{"formula": "Ca2Zn7In", "sg": "P-4m2", "xc": "r²SCAN", "electronic density of states near the Fermi level (within about 0.4 eV) [states/eV per atom]": 0.415}
{"formula": "Fe2Pd3Au", "sg": "P4/mmm", "case": "(110) surface, 7.7 Å film", "xc": "TASK", "net magnetization [μB/atom]": 1.30}
{"formula": "PdAl2", "sg": "Fm-3m, no. 225", "case": "Ru replacing Al, 1-in-32 replacement", "xc": "r²SCAN", "length of lattice vector a [Å]": 5.898, "average distance from the dopant site to its 4 nearest neighbors [Å]": 2.615, "ΔV/V (per-atom volumes) [%]": -0.181}
{"formula": "AlB2AsPSb", "sg": "Cm", "xc": "GGA-PBEsol", "Hill shear modulus [GPa]": 70.37, "VRH Young's modulus [GPa]": 171.3, "ω_max(Γ) of the simulation cell [cm⁻¹]": 687.9, "ΔE_mix vs. P3m1 AlB2P2Sb and P3m1 AlB2As2Sb [meV/atom]": 0.543, "νH": 0.217, "Vickers hardness predicted by an empirical model [GPa]": 10.62}
{"formula": "Ta3Mo3C4", "sg": "P4mm, no. 99", "case": "neutral Ta vacancy (site 2 of 3), 40-atom cell, chemical potentials of the pure elements", "xc": "HSE", "remark": "doubtful: it includes the strain energy of another functional's geometry", "formation energy E_f [eV]": 4.27}
{"formula": "B2 PdCu", "case": "Si replacing Cu, 1-in-16 replacement", "xc": "r2SCAN+rVV10", "electronic density of states near the Fermi level (within about 0.4 eV) [states/eV per atom]": 0.519}
{"formula": "Ca2RuGa3", "sg": "P6_3/mmc, no. 194", "case": "(10-10) surface, 9.5 Å thick film", "xc": "MS-B86bl", "remark": "doubtful: it includes the strain energy of another functional's geometry", "surface energy σ [J/m²]": 0.81}
{"formula": "HfWO5", "sg": "C2/m, no. 12", "case": "neutral Xe interstitial, periodic cell with 28 atoms", "xc": "GGA-PBEsol", "calculated widest band gap in the vicinity of the Fermi level [eV]": 1.462, "calculated energy gap between occupied and unoccupied states [eV]": 1.462}
{"formula": "Ta3W3Mo", "sg": "Cm, no. 8", "case": "neutral Ta vacancy (site 1 of 3), periodic cell with 28 atoms", "xc": "vdW-DF-cx", "electronic density of states near the Fermi level (within about 0.4 eV) [states/eV per atom]": 0.677}
{"formula": "Rb2SrSnTe4", "sg": "I-42m, no. 121", "case": "(001) surface, 11.9 Å thick film", "xc": "HSE", "calculated smallest direct gap [eV]": 1.747}
{"formula": "KNa2SbCl6", "sg": "R3, no. 146", "xc": "DFT-LDA", "calculated widest band gap in the vicinity of the Fermi level [eV]": 3.519, "calculated energy gap between occupied and unoccupied states [eV]": 3.519}
{"formula": "UReB4", "sg": "Cmmm, no. 65", "case": "(010) surface, 4.6 Å thick film", "xc": "r²SCAN", "surface energy σ [J/m²]": 2.84}
{"formula": "AgBC4N4", "sg": "P-43m", "case": "Al substituting for N, 1 in 16", "xc": "r2SCAN+D3(BJ)", "total spin moment ms of the cell [μB]": 2, "maximum site-projected spin moment [μB]": 0.786}
{"formula": "Mg2CuNiGe2", "sg": "Ibam", "xc": "r²SCAN", "volume per atom [Å3/atom]": 16.0}
{"formula": "Pb7S5Se2", "sg": "P-1", "case": "neutral Se vacancy, 28-atom cell", "xc": "HSE", "calculated widest band gap in the vicinity of the Fermi level [eV]": 0.547, "calculated energy gap between occupied and unoccupied states [eV]": 0.547}
{"formula": "Ta2NbMo2S10", "sg": "P1", "xc": "r2SCAN+D3(BJ)", "length of lattice vector a [Å]": 3.271, "b-axis lattice constant [Å]": 6.345, "unit cell dimension c [Å]": 14.25}
{"formula": "La6RuSn2", "sg": "P-62m, no. 189", "case": "(10-10) surface, 14.5 Å thick film", "xc": "GGA-PBEsol", "electronic density of states near the Fermi level (within about 0.2 eV) [states/eV per atom]": 1.121}
{"formula": "La6P5S", "sg": "C2/m, no. 12", "case": "(010) surface, 12.6 Å thick film", "xc": "MACE-MPA-0 (machine-learned potential)", "surface energy σ [J/m²]": 1.29}
{"formula": "rutile germanium(IV) oxide", "case": "Pt replacing Ge, 1-in-8 replacement", "xc": "PET-OMat-S (machine-learned potential)", "energy of substitution [eV]": 3.46}
{"formula": "CaY3Bi4", "sg": "P2/c, no. 13", "xc": "HSE", "remark": "doubtful: it includes the strain energy of another functional's geometry", "ΔEf [eV/atom]": -1.04}
{"formula": "BaPt2CuGa4", "sg": "R-3m, no. 166", "case": "(10-10) surface, 4.9 Å thick film", "xc": "HSE", "calculated band-gap energy [eV]": 0.00}
{"formula": "Hf12In3Ga", "sg": "P4/mmm", "case": "neutral Hf vacancy (site 2 of 5), 32-atom cell", "xc": "GGA-PBEsol", "electronic density of states near the Fermi level (within about 0.4 eV) [states/eV per atom]": 0.829}
{"formula": "IrCo4Ni3", "sg": "P3m1", "xc": "PBEsol+DMFT", "largest long-lived d-shell local moment in the paramagnetic state [μB]": 0.872, "largest instantaneous d-electron local moment [μB]": 1.647, "m*/m_band": 2.115}
{"formula": "Ca2AlF8", "sg": "C2/m", "xc": "DFT-LDA", "electronic density of states near the Fermi level (within about 0.4 eV) [states/eV per atom]": 0.981}
{"formula": "CaAg4Al6", "sg": "P-6m2", "case": "Cu substituting for Ag (9-fold site), 1 in 12", "xc": "vdW-DF2", "energy of substitution [eV]": -0.69}
{"formula": "WMoSiGe3", "sg": "Amm2, no. 38", "xc": "GGA-PBEsol", "589 nm reflectivity [%]": 57.09, "refractive index at a wavelength of 589 nm": 5.889, "extinction coefficient at 589 nm": 2.728, "refractive index at a wavelength of 193 nm": 2.236, "extinction coefficient at 193 nm": 4.062}
{"formula": "Ti3VAl2N2", "sg": "P3m1", "case": "(11-20) surface, 7.3 Å film", "xc": "MS1", "remark": "doubtful: it includes the strain energy of another functional's geometry", "surface energy σ [J/m²]": 2.33}
{"formula": "UGeO4", "sg": "I4_1/a, no. 88", "case": "(001) surface, 8.2 Å thick film", "xc": "PBEsol+SOC", "surface energy σ [J/m²]": 0.97}
{"formula": "ordered MgSe0.25Te0.75", "sg": "R3m, no. 160", "case": "(11-20) surface, 8.9 Å thick film", "xc": "r²SCAN", "surface energy σ [J/m²]": 0.38}
{"formula": "bismuth pyrotitanate", "sg": "C2/m, no. 12", "case": "(110) surface, 11.2 Å thick film", "xc": "r²SCAN", "conduction band minimum below the vacuum level [eV]": 3.44}
{"formula": "HfIrCoIn", "sg": "F-43m", "xc": "GGA-PBEsol", "electronic density of states near the Fermi level (within about 0.4 eV) [states/eV per atom]": 0.473, "near-EF spin polarization [%]": 23.21, "maximum site-projected spin moment [μB]": 0.979}
{"formula": "LaFeAl2O6", "sg": "R3", "xc": "MS-B86bl", "remark": "not the ground state", "maximum site-projected spin moment [μB]": 4.049}